DFT results

Task: estimate the HSE06 result for CrTaNbO₆ in P4₂nm.
Answer: largest absolute integrated magnetization in any Cr atomic sphere 2.51 μB and largest absolute integrated magnetization in any Nb atomic sphere 0.42 μB

Q: What does HSE06 give for Cs2TlV3F12 in P-1?
A: The largest absolute integrated magnetization in any V atomic sphere is 1.52 μB.

Q: What does HSE06 give for YbCu2Mo3O12 in P21/m?
A: The largest absolute integrated magnetization in any Yb atomic sphere is 0.98 μB and the largest absolute integrated magnetization in any Cu atomic sphere is 0.47 μB.

Q: What does HSE06 give for BaFe2(P2O7)2 in C2/c?
A: The largest absolute integrated magnetization in any Fe atomic sphere is 4.13 μB.